crystal	symmetry	functional	density of states within about 0.4 eV of the Fermi level [states/eV per atom]
Hf$_4$C$_3$O	Cmmm, no. 65	DFT-PBEsol	0.227